Simulation summary

fluorite-type PtIn2, r2SCAN-relaxed structure | PBEsol + Boltzmann transport with a constant relaxation time (remark: the same calculation in r2SCAN missed its lab check on Hall coefficients for a constant mean free path) | ordinary RH (295 K, B → 0) 1.38 ×10⁻¹⁰ m³/C
ZrNi4P2 in P42/mnm, r2SCAN structure | PBEsol + Boltzmann transport with a constant relaxation time (remark: the same calculation in r2SCAN missed its lab check on Hall coefficients for a constant mean free path) | normal Hall coefficient at 295 K (low field along a, negative for n-type conduction) 0.961 ×10⁻¹⁰ m³/C | ordinary weak-field Hall coefficient at 295 K with the field along the c axis (negative for electron-like carriers) 2.52 ×10⁻¹⁰ m³/C | 295 K ordinary Hall coeff. (low field, avg. over directions, − for electrons, + for holes) 1.48 ×10⁻¹⁰ m³/C
YPd2In in Fm-3m | RPBE + Boltzmann transport with electron-phonon scattering (remark: the same calculation in r2SCAN missed its lab check on Hall coefficients for a constant mean free path; the lattice has imaginary phonons at 295 K in one or more functionals; may not be converged; the functionals disagree on the Hall coefficient's sign) | ordinary RH (295 K, B → 0) -0.088 ×10⁻¹⁰ m³/C | lattice-scattering-limited Hall mobility at 295 K 0.42 cm²/Vs
CsCl-type LiAg, r2SCAN-relaxed structure | r2SCAN with spin–orbit coupling + Boltzmann transport with a constant relaxation time (remark: the same calculation in r2SCAN missed its lab check on Hall coefficients for a constant mean free path) | ordinary RH (295 K, B → 0) -0.719 ×10⁻¹⁰ m³/C